DFT results

compound  space group  functional  length of lattice vector a [Å]  lattice parameter c [Å]  density ρ [g/cm^3]  average distance from each atom to its closest neighbor [Å]
ZrTiPt₂Si₂  R3m, #160  hybrid DFT (HSE06)  4.213  20.75  9.143  2.531